{"formula": "ordered GeSe0.5Te0.5", "case": "two-dimensional (2D) nanosheet, biaxially strained in plane by +0.75%", "xc": "N12-SX", "remark": "doubtful: it relaxed to a cell whose proportions differ from the given one's by over 8%", "ionization energy [eV]": 4.47}
{"formula": "CdO6Sn5", "case": "two-dimensional (2D) nanosheet, biaxially strained in plane by +1.6%", "xc": "r2SCAN+rVV10", "remark": "doubtful", "ionization energy [eV]": 5.05}
{"formula": "Sb3ScSe4Te2", "case": "two-dimensional (2D) nanosheet", "xc": "DFT (r2SCAN)", "remark": "doubtful", "ionization energy [eV]": 5.86}
{"formula": "BiInSnTe4", "case": "two-dimensional (2D) nanosheet", "xc": "r2SCAN+D3(BJ)", "remark": "doubtful", "ionization energy [eV]": 5.30}
{"formula": "MgSSeSn", "case": "two-dimensional (2D) nanosheet, biaxially strained in plane by +1.5%", "xc": "DFT (PBEsol)", "remark": "doubtful", "ionization energy [eV]": 5.72}
{"formula": "zinc dichloride", "case": "two-dimensional (2D) nanosheet, biaxially strained in plane by +0.75%", "xc": "DFT (PBEsol)", "ionization energy [eV]": 7.77}
{"formula": "cadmium(II) iodide", "case": "two-dimensional (2D) nanosheet", "xc": "DFT (PBEsol)", "ionization energy [eV]": 6.29}
{"formula": "SnO", "case": "sheet", "xc": "DFT (LDA)", "ionization energy [eV]": 5.77}